DFT results

B-tantalum(V) oxide [C2/c], lithium dopant on a tantalum site (Li_Ta), each chemical potential set to the energy per atom of the pure element / r2SCAN with HSE06 band edges (remark: not checked against measurements) / formation energy with Fermi level in mid gap 8.27 eV / most stable charge with Fermi level in mid gap -4 e